DFT results

Formula, Symmetry, Theory, "Longitudinal modulus, as AMSET was given it [GPa]"
β-indium(II) selenide, -, strained cells' stresses (r²SCAN+rVV10), 48
ZnIn2GeN4, I-42m, strained cells' stresses (r²SCAN+rVV10), 257